Simulation summary

Within r²SCAN with HSE06 band edges, the point defect Hᵢ in TiSn₇O₁₆ (Immm, No. 71) (remark: further charges may be stable) is found to have a zero phonon line (hole capture at charge 0) of 2.81 eV, a relaxation energy (hole capture at charge 0) of 0.77 eV, a mean phonon energy (hole capture at charge 0) of 77 meV, a lower bound on the Huang Rhys factor (hole capture at charge 0) of 10.0, a classical barrier to nonradiative capture (hole capture at charge 0) of 1.34 eV and an emission peak if radiative (hole capture at charge 0) of 2.03 eV. Within r²SCAN with HSE06 band edges, the point defect Zr_Y in Sr₆YAl(BO₃)₆ (R3̄, No. 148) is found to have a zero phonon line (hole capture at charge 0) of 5.29 eV, a relaxation energy (hole capture at charge 0) of 1.30 eV, a mean phonon energy (hole capture at charge 0) of 84 meV, a lower bound on the Huang Rhys factor (hole capture at charge 0) of 15.5, a classical barrier to nonradiative capture (hole capture at charge 0) of 3.05 eV and an emission peak if radiative (hole capture at charge 0) of 3.99 eV. Se vacancy in InAsSe3 (Cmc21) (site 4a at 0 0.08 0.34) was studied in r²SCAN+rVV10 with HSE06 band edges (remark: further charges may be stable), where its zero phonon line (electron capture at charge +1) equals 0.75 eV, its relaxation energy (electron capture at charge +1) equals 0.49 eV, its mean phonon energy (electron capture at charge +1) equals 9 meV, its lower bound on the Huang Rhys factor (electron capture at charge +1) equals 52.5 and its classical barrier to nonradiative capture (electron capture at charge +1) equals 0.03 eV. Within r²SCAN with HSE06 band edges, N on O's site in AgBi3O2(PO4)2 (P1) (site 1a at 0.21 0.51 0.73) (remark: further charges may be stable) is found to have a zero phonon line (electron capture at charge 0) of 2.51 eV, a relaxation energy (electron capture at charge 0) of 0.99 eV, a mean phonon energy (electron capture at charge 0) of 55 meV, a classical barrier to nonradiative capture (electron capture at charge 0) of 0.58 eV, an emission peak if radiative (electron capture at charge 0) of 1.51 eV and an emission width at 300 K (electron capture at charge 0) of 0.62 eV. Within r²SCAN with HSE06 band edges, the point defect Hᵢ in Zn₄BeS₅ (I4̄m2, No. 119) is found to have a zero phonon line (electron capture at charge 0) of 1.99 eV, a relaxation energy (electron capture at charge 0) of 0.92 eV, a mean phonon energy (electron capture at charge 0) of 25 meV, a lower bound on the Huang Rhys factor (electron capture at charge 0) of 36.4, a classical barrier to nonradiative capture (electron capture at charge 0) of 0.31 eV and an emission peak if radiative (electron capture at charge 0) of 1.07 eV. The point defect S_As in zinc diarsenide (P4₃2₁2, No. 96) (8b site (0.0, 0.98, 0.87)) was studied in r²SCAN with HSE06 band edges, where its zero phonon line (hole capture at charge 0) equals 1.09 eV, its relaxation energy (hole capture at charge 0) equals 0.49 eV, its mean phonon energy (hole capture at charge 0) equals 16 meV, its lower bound on the Huang Rhys factor (hole capture at charge 0) equals 30.1, its classical barrier to nonradiative capture (hole capture at charge 0) equals 0.18 eV and its emission peak if radiative (hole capture at charge 0) equals 0.59 eV. The point defect O_S in lanthanum copper oxysulfide (P4/nmm, No. 129) was studied in r²SCAN with HSE06 band edges, where its zero phonon line (hole capture at charge -2) equals 1.73 eV, its relaxation energy (hole capture at charge -2) equals 0.54 eV, its mean phonon energy (hole capture at charge -2) equals 33 meV, its lower bound on the Huang Rhys factor (hole capture at charge -2) equals 16.5, its classical barrier to nonradiative capture (hole capture at charge -2) equals 0.65 eV and its emission peak if radiative (hole capture at charge -2) equals 1.18 eV. Within r²SCAN with HSE06 band edges, the point defect Prᵢ in praseodymium oxytelluride (I4/mmm, No. 139) is found to have a zero phonon line (hole capture at charge +2) of 1.20 eV, a relaxation energy (hole capture at charge +2) of 0.61 eV, a mean phonon energy (hole capture at charge +2) of 39 meV, a lower bound on the Huang Rhys factor (hole capture at charge +2) of 15.5, a classical barrier to nonradiative capture (hole capture at charge +2) of 0.14 eV and an emission peak if radiative (hole capture at charge +2) of 0.59 eV.